| crystal | symmetry | method | result |
|---|---|---|---|
| Cu6Si2O7 | P2/c | GW (G0W0 from r2SCAN) | calculated band gap E_g 1.3 eV |
| TaTiVHfS8 | P2/m, monoclinic | r2SCAN+D3(BJ) | cell volume per atom 20 Å³/atom |